Simulation summary

With r²SCAN+U, we obtain for the (10-1) surface of LaCuO3 (P21/c) a surface formation energy of 0.8 J/m2.